Calculated properties

r2SCAN meta-GGA predicts that substitutional Au on the Ga site in zinc-blende gallium monoarsenide (ground-state structure at each charge state q) has a lowest principal value of the elastic dipole tensor for q = -1, EF = E_VBM (positive = expansive) of -1.6 eV, an elastic dipole tensor, middle principal component, q = -1, EF at VBM, positive if the defect expands the lattice of 3.7 eV and a largest eigenvalue of the defect force-dipole tensor at charge -1, with the Fermi level at the valence band edge (positive when the defect expands the lattice) of 3.7 eV.
r2SCAN meta-GGA gives Pt at an interstitial site in wurtzite zinc monoxide [P6_3mc] (in the energetically most favorable arrangement on its migration route) (remark: a rival form or path lies close; not checked against measurements) a lowest eigenvalue of the elastic dipole tensor in charge state 0 (positive for lattice expansion) of 13.9 eV, a second-largest principal component of the elastic dipole tensor for charge state 0 (positive if the defect expands the lattice) of 19.1 eV and a largest eigenvalue of the defect force-dipole tensor at charge 0 (positive when the defect expands the lattice) of 21.5 eV.